Simulation summary

AlSiO<sub>4</sub>H phase Egg, 600 K; DFT-r2SCAN; κ<sub>L</sub> along a in a single 100 nm grain: 5.4 W/(m K); lattice thermal conductivity along the b axis within a single 100 nm grain: 5.1 W/(m K); lattice thermal conductivity along the c axis within a single 100 nm grain: 8.4 W/(m K)
CoV2S6 (C2/m), at 300 K; r2SCAN+rVV10 (remark: metallic, and in good metals electrons carry most of the heat; the lattice part leaves out scattering by electrons, so may be too high); κ<sub>L</sub> along a in a single 100 nm grain: 1.6 W/(m K); lattice thermal conductivity along the b axis within a single 100 nm grain: 18 W/(m K); lattice thermal conductivity along the c axis within a single 100 nm grain: 7.5 W/(m K)
nickel(II) metavanadate (C2/c, #15), 300 K; r2SCAN+U; κ<sub>L</sub> along a in a single 100 nm grain: 2.4 W/(m K); lattice thermal conductivity along the b axis within a single 100 nm grain: 2.4 W/(m K); lattice thermal conductivity along the c axis within a single 100 nm grain: 4.0 W/(m K)
CrPSe<sub>3</sub>S (C2/m, #12), 600 K; r2SCAN+rVV10; κ<sub>L</sub> along a in a single 100 nm grain: 2.4 W/(m K); lattice thermal conductivity along the b axis within a single 100 nm grain: 1.6 W/(m K); lattice thermal conductivity along the c axis within a single 100 nm grain: 0.39 W/(m K)
cotunnite-type SrH2 (Pnma), at 300 K; DFT-r2SCAN; κ<sub>L</sub> along a in a single 100 nm grain: 5.8 W/(m K); lattice thermal conductivity along the b axis within a single 100 nm grain: 7.2 W/(m K); lattice thermal conductivity along the c axis within a single 100 nm grain: 5.8 W/(m K)
MgRu2O6 (P42/mnm), at 600 K; DFT-r2SCAN; κ<sub>L</sub> along a in a single 100 nm grain: 6.3 W/(m K); lattice thermal conductivity along the b axis within a single 100 nm grain: 6.3 W/(m K); lattice thermal conductivity along the c axis within a single 100 nm grain: 6.5 W/(m K)
AsP<sub>5</sub> (Cm, #8), 300 K; r2SCAN+rVV10; κ<sub>L</sub> along a in a single 100 nm grain: 1.6 W/(m K); lattice thermal conductivity along the b axis within a single 100 nm grain: 28 W/(m K); lattice thermal conductivity along the c axis within a single 100 nm grain: 3.0 W/(m K)
MoO2F2 (Cmcm), at 300 K; r2SCAN+rVV10; κ<sub>L</sub> along a in a single 100 nm grain: 5.4 W/(m K); lattice thermal conductivity along the b axis within a single 100 nm grain: 5.4 W/(m K); lattice thermal conductivity along the c axis within a single 100 nm grain: 1.4 W/(m K)
Ba<sub>3</sub>OTe<sub>2</sub> (Pnma, #62), 600 K; r2SCAN+rVV10; κ<sub>L</sub> along a in a single 100 nm grain: 0.46 W/(m K); lattice thermal conductivity along the b axis within a single 100 nm grain: 0.85 W/(m K); lattice thermal conductivity along the c axis within a single 100 nm grain: 0.43 W/(m K)
aluminium nitride (P4<sub>2</sub>/mnm, #136), 300 K; DFT-r2SCAN; κ<sub>L</sub> along a in a single 100 nm grain: 64 W/(m K); lattice thermal conductivity along the b axis within a single 100 nm grain: 64 W/(m K); lattice thermal conductivity along the c axis within a single 100 nm grain: 100 W/(m K)
HfO2 (Pbca), at 300 K; DFT-r2SCAN; κ<sub>L</sub> along a in a single 100 nm grain: 8.0 W/(m K); lattice thermal conductivity along the b axis within a single 100 nm grain: 7.7 W/(m K); lattice thermal conductivity along the c axis within a single 100 nm grain: 5.9 W/(m K)
Sc<sub>3</sub>ZrO<sub>6</sub> (scandium zirconium oxide) (P2<sub>1</sub>/m, #11), 600 K; DFT-r2SCAN (remark: metallic, and in good metals electrons carry most of the heat; the lattice part leaves out scattering by electrons, so may be too high); κ<sub>L</sub> along a in a single 100 nm grain: 3.0 W/(m K); lattice thermal conductivity along the b axis within a single 100 nm grain: 5.5 W/(m K); lattice thermal conductivity along the c axis within a single 100 nm grain: 3.6 W/(m K)
Ba<sub>5</sub>Au<sub>2</sub>O<sub>8</sub> (barium gold oxide) (I4/mmm, #139), 600 K; DFT-r2SCAN; κ<sub>L</sub> along a in a single 100 nm grain: 1.2 W/(m K); lattice thermal conductivity along the b axis within a single 100 nm grain: 1.2 W/(m K); lattice thermal conductivity along the c axis within a single 100 nm grain: 1.3 W/(m K)
MgMn<sub>2</sub>F<sub>6</sub> (magnesium manganese fluoride) (R-3, #148), 300 K; r2SCAN+U; κ<sub>L</sub> along a in a single 100 nm grain: 1.9 W/(m K); lattice thermal conductivity along the b axis within a single 100 nm grain: 1.9 W/(m K); lattice thermal conductivity along the c axis within a single 100 nm grain: 3.4 W/(m K)
Eu<sub>5</sub>Ru<sub>2</sub>O<sub>12</sub> (europium ruthenium oxide) (C2/m, #12), 600 K; DFT-r2SCAN; κ<sub>L</sub> along a in a single 100 nm grain: 2.9 W/(m K); lattice thermal conductivity along the b axis within a single 100 nm grain: 4.1 W/(m K); lattice thermal conductivity along the c axis within a single 100 nm grain: 2.4 W/(m K)
Ag2InGaO4 (P-3m1), at 600 K; DFT-r2SCAN; κ<sub>L</sub> along a in a single 100 nm grain: 4.2 W/(m K); lattice thermal conductivity along the b axis within a single 100 nm grain: 4.2 W/(m K); lattice thermal conductivity along the c axis within a single 100 nm grain: 5.2 W/(m K)